DFT results

| Compound | Space group | Case | Theory | Remark | Result |
|---|---|---|---|---|---|
| V₂N | P3̄1m | vacancy-mediated migration of Cr, on V's site, paired with a vacancy of V | DFT (r2SCAN) | not checked against measurements | vacancy–solute binding energy, positive for attraction 0.16 eV |
| amorphous In-Ga mixed oxide with a molar In-to-Ga ratio of 1:1 | - | O atom (bonded to 3 In at 2.07 to 2.19 Å), defect-free, quenched sample 5 | LAK on r2SCAN geometries | such values missed their lab check; a learned potential made the glass | electric quadrupole coupling constant C_Q of the O-17 nucleus 5.25 MHz |
| antipolar orthorhombic (Pbca) Hf0.75Zr0.25O2 with Ca on 6.25% of the cation sites and compensating vacancies on 3.12% of the O sites | - | stress-free, one quasi-random Hf23Zr7Ca2O62 cell | HSE06 on r2SCAN+rVV10 geometries | not checked against measurements | HOMO energy relative to the polar Pca2_1 phase, anion-aligned -0.12 eV; CBM relative to the polar Pca21 phase's CBM, anion-aligned 0.17 eV |
| amorphous In-Ga mixed oxide with a molar In-to-Ga ratio of 1:5 | - | O atom (bonded to 3 Ga; 3.90 Å from the defect) at interstitial H (charge +1; as a hydroxyl; nearest metals Ga at 2.5 Å, Ga at 2.6 Å, In at 2.7 Å, Ga at 3.2 Å and Ga at 3.4 Å) | HSE06 on r2SCAN geometries | such values missed their lab check; a learned potential made the glass; includes a lasting rearrangement of the glass | electric quadrupole coupling constant C_Q of the O-17 nucleus 3.90 MHz |
| hydrogen-terminated Si(001) 2×1 surface | - | band of the bend of SiH bonded to two Si and Sn (mixed with the bend of SiH bonded to three Si; the higher in wavenumber of 2 such; one mode per cell) at the reacting site before the step H* + H* → H2(g) (at neighbouring atoms of two dimers in one row (Si-H and Sn-H)), 2.4 nm² cell | DFT (PBEsol) | not checked against measurements | per-cell infrared absorption intensity for light polarized normal to the surface 0.0 km/mol |
| interstitial carbon at the coincidence boundary between B20-type CoSi(001) and the N-terminated TiN(111) surface | - | one solute atom per 1.15 nm², matched at 6:15 surface cells, rotated by 0°, TiN strained by 1.5% and -2.4% | DFT (PBEsol) | the same calculation in r2SCAN missed its lab check; an idealized interface, with no sites tried inside the TiN; the interface was relaxed in a higher electronic state | ΔW_sep per solute atom (Rice-Wang), solute on the TiN fracture surface, negative for embrittlement -0.53 eV |
| clean Al(111) | - | ordered monolayer of the carboxylic acid C5H10O2 (R-COOH → RCOO* + ½ H2, R = butyl), 4.84 molecules per nm², 1 per cell | optB88-vdW on rev-vdW-DF2 geometries | this kind of calculation missed its lab check; such changes were mostly too negative; noisy by about 0.05 eV; a thicker slab binds a little more weakly | Φ_coated − Φ_uncoated -1.71 eV |
| homogeneous gas reaction Nb(CH₃)₃Cl₂ + NH₂ → Nb(CH₂)(CH₃)₂Cl₂ + NH₃ (abstraction route) | - | - | ωB97X-D3(BJ) | a species has a lower, rearranged form | net atomic charge of Nb in the first product by Hirshfeld partitioning 0.76 e |
| intermediate in the gas-phase ligand metathesis In(CH₃)Cl₂ + Al(CH₃)₃ → In(CH₃)₂Cl + Al(CH₃)₂Cl | - | singlet, with both the old and the new bonds | ωB97X-D3(BJ) | - | r_In–Cl (bond cleaved in the reaction) 2.52 Å; MBO of the In–Cl bond that breaks in the reaction 0.43; r_Al–C (bond cleaved in the reaction) 2.16 Å; MBO of the Al–C bond that breaks in the reaction 0.60; r_In–C (bond formed during the reaction) 2.30 Å; Mayer bond order of the In–C bond formed in the reaction 0.55 |
| bixbyite In₂O₃ | - | B_In, C2-symmetric In site, charge +3, 1 unpaired electron, B relaxed off the site, no free-carrier scattering, 1e20 defects/cm³, 300 K, relaxation-time approximation | HSE06 (partly with r2SCAN force constants) + T-matrix and Boltzmann transport | the same calculation in r2SCAN missed its lab check on dopants that give free carriers; the defect's scattering is probably a little low; leaves out scattering by the defect's spin or reorientation | phonon frequency at 50% thermal conductivity accumulation 1.2 THz; phonon MFP Λ at κ_cum/κL = 50% 180 nm |
| tetragonal GeO₂ | - | Sc_Ge, charge 0, spin 1/2, about Cs symmetry, nucleus: Sc with 6 O at 1.96 to 2.16 Å, part of the defect, 2.16 Å from the atom with the most spin | DD-PBE0 on HSE06 geometries | transition-metal guests' couplings missed their lab check | isotropic ⁴⁵Sc hyperfine coupling constant A_iso -11.4 MHz; axial anisotropic part b of the scandium-45 hyperfine tensor (A∥ = a + 2b) 0.30 MHz |
| amorphous Ga-Zn mixed oxide with a molar Ga-to-Zn ratio of 2:1 | - | O atom (bonded to 2 Ga and 1 Zn; 3.39 Å from the defect) at interstitial H (charge -1; as a hydroxyl; nearest metals Ga at 2.5 Å, Ga at 2.7 Å, Ga at 3.1 Å, Ga at 3.3 Å and Ga at 3.3 Å) | HSE06 on r2SCAN geometries | such values missed their lab check; a learned potential made the glass; metals trap two of the electrons; includes a lasting rearrangement of the glass | electric quadrupole coupling constant C_Q of the O-17 nucleus 5.61 MHz |
| bare AlN(10-10) | - | ordered monolayer of the sulfonic acid C12H26O3S (R-SO3H → RSO3* + H*, R = dodecyl, H* on a surface anion), 2.59 molecules per nm², 2 per cell | rev-vdW-DF2 | this kind of calculation missed its lab check; such changes were mostly too negative | work function change upon coating (vacuum level shift, no band bending) -0.31 eV |
| zinc-blende GaSb | F-43m | interstitial Ar, with the pure elements as reservoirs | r2SCAN+rVV10 with HSE06 band edges | an unsure finite-size correction; a lower state may be missing; not checked against measurements | ΔHf (EF = E_VBM + Eg/2) 3.17 eV; defect charge state q (EF at midgap) 0.00 e |
| β-Ga2O3 | C2/m | Na on Ga's site, on the Ga site with 6 O neighbours at a mean 2.00 Å, net spin 0 μB at charge 0 and 1 μB at charge -1 | hybrid DFT (HSE06) | - | configuration coordinate displacement ΔQ for the 0/-1 transition 5.46 amu^½ Å; largest shift in atomic position between the relaxed 0 and -1 charge states 0.76 Å |
| the gas-phase ligand exchange SiH(N(CH3)2)3 + GeH4 → SiH2(N(CH3)2)2 + GeH3N(CH3)2 | - | - | PBE0-D3(BJ)//ωB97X-D3(BJ) | not checked against measurements | enthalpy of the singlet transition state relative to the separated reactants at 298 K 123.4 kJ/mol |